Simulation summary

MgNbCo2 intermetallic (No. 225); r2SCAN+rVV10; volume: 13.5 Å³ per atom
barium gold bismuth selenide BaAuBiSe3 (No. 11), (001) facet, 9.1 Å slab; GGA-PBEsol; ionization potential: 5.05 eV
ordered Hf0.5Ti1.5CAs (No. 156), (11-20) facet, 6.4 Å slab; r2SCAN+SOC; density of states within about 0.2 eV of the Fermi level: 0.594 states/eV per atom
yttrium gallium telluride Y2GaTe (No. 166), (10-10) facet, 9.3 Å slab; HSE06 hybrid DFT; density of states within about 0.2 eV of the Fermi level: 0.629 states/eV per atom
Ga4Se3S (Pmc21), sheet, 1 layer; r2SCAN+D4 (remark: doubtful); electron affinity: 3.64 eV
ordered Cd0.25Hg0.25Zn0.5S (No. 6), copper atom occupying a cadmium lattice site, 1 in every 4 substituted; DD-RSH-CAM; calculated gap between filled and empty levels: 2.396 eV; net spin moment of the cell: 1 μB; largest spin moment on one atom: 0.828 μB
FeSc2SiGe (Imm2); HISS; density of states within about 0.4 eV of the Fermi level: 0.236 states/eV per atom
SnGe2Te6 (C2/c), (010) surface, 12.3 Å film; GGA-PBEsol; work function: 4.32 eV
ordered In0.4Ga0.6As0.8Sb0.2 (No. 22), magnesium atom occupying an indium lattice site, 1 in every 6 substituted; DFT-LDA (remark: doubtful: it includes the strain energy of another functional's geometry); substitution energy: -0.29 eV
BaIrIn2 (Cmcm), (001) surface, 8.1 Å film; BEEF-vdW; work function: 3.67 eV
hcp Ni (P63/mmc); mBEEF; density of states within about 0.4 eV of the Fermi level: 1.078 states/eV per atom; spin polarisation near the Fermi level: -71.83 %; largest spin moment on one atom: 0.722 μB [observed: Ni (fcc, Fm-3m): ordered moment 0.6 μB (for Ni, 0 K, neutron diffraction)]
MgZr2Mo intermetallic (No. 123), (110) facet, 4.8 Å slab; mBEEF; density of states within about 0.2 eV of the Fermi level: 0.959 states/eV per atom
cesium gold bromide Cs4AuBr3 (No. 65), neutral gold vacancy, 32 atoms per supercell; DD-RSH-CAM; calculated widest gap near the Fermi level: 3.055 eV; calculated gap between filled and empty levels: 1.836 eV; net spin moment of the cell: 1 μB; largest spin moment on one atom: 0.021 μB
copper nickel oxide CuNiO2 (No. 12); HSE06 hybrid DFT; calculated band gap: 0.00 eV [observed: CuNiO2 (phase not stated): band gap 2.4 eV (sol-gel film on p-Si)]
nickel germanide NiGe4 (No. 125), (101) facet, 3.8 Å slab; vdW-DF-C09 (remark: doubtful); density of states within about 0.2 eV of the Fermi level: 0.559 states/eV per atom
Cu6Zn5Al (Cmmm); PET-MAD-S 1.6 (machine-learned potential) (remark: without LO-TO splitting); highest zone-center phonon frequency: 296 cm⁻¹
ordered W0.75Mo0.25SSe0.5Te0.5 (No. 156), neutral molybdenum vacancy, 48 atoms per supercell; r2SCAN+rVV10 (remark: doubtful: the moment doesn't fit the electron count, so bands are partly filled on this k-mesh); net spin moment of the cell: 3.001 μB; largest spin moment on one atom: 0.265 μB
Au4Cu intermetallic (No. 139), (101) facet, 5.7 Å slab; HSE06 hybrid DFT; work function: 4.94 eV
RuCoCuAl intermetallic (No. 216), silver atom occupying a ruthenium lattice site, 1 in every 8 substituted; GGA-PBEsol; lattice constant a: 5.800 Å; mean distance from the doped site to its 8 nearest neighbours: 2.546 Å; change in volume per atom: 0.830 %
Ag3Cu (P63/mmc), (0001) surface, 9.1 Å film; GGA-PBEsol; work function: 4.65 eV
bismuth indium sulfide Bi3InS6 (No. 11), (010) facet, 8.0 Å slab; GGA-PBEsol; electron affinity: 4.26 eV
zinc-blende beryllium telluride, chromium atom occupying a beryllium lattice site, 1 in every 27 substituted; r2SCAN meta-GGA; lattice constant a: 5.683 Å; mean distance from the doped site to its 4 nearest neighbours: 2.640 Å; change in volume per atom: 1.295 %
ordered MoS0.5SeTe0.5, atomically thin sheet; DFT-LDA (remark: doubtful); electron affinity: 3.83 eV
lead tetroxide (No. 55), bismuth atom occupying a lead lattice site (site 1 of 2), 1 in every 12 substituted; SOGGA (remark: doubtful: it includes the strain energy of another functional's geometry); substitution energy: 0.10 eV
Hf3Ru2Ir (P4/mmm); r2SCAN meta-GGA; volume: 17.0 Å³ per atom
copper iron antimonide CuFeSb, (100)-oriented film, with a thickness of about 8 Å; HSE06 hybrid DFT; net magnetic moment: 1.02 μB per atom
PtPd8As2 (C2/m), (110) surface, 11.5 Å film; HSE06 hybrid DFT (remark: doubtful: it includes the strain energy of another functional's geometry); surface energy: 1.27 J/m²
plutonium osmium silicide PuOs2Si2 (No. 139), (100) facet, 4.1 Å slab; r2SCAN meta-GGA (remark: doubtful: it includes the strain energy of another functional's geometry); surface energy: 2.34 J/m²
AsBiGa2 (No. 122); GGA-PBEsol; calculated gap between filled and empty levels: 0.000 eV
mitrofanovite Pt3Te4 (R-3m), Lu substituting for Pt (next to 6 Te), 1 in 21; HSE06 hybrid DFT; density of states within about 0.4 eV of the Fermi level: 0.303 states/eV per atom
ordered In0.5Ga0.5S0.5Te0.5 (No. 160); PET-MAD-S 1.6+D3(BJ) (machine-learned potential); formation energy: -0.58 eV per atom
ZrIrCo4 intermetallic (No. 216), neutral cobalt-on-iridium antisite, 24-atom simulation cell, with respect to the elemental phases; GGA-PBEsol; formation energy: 0.79 eV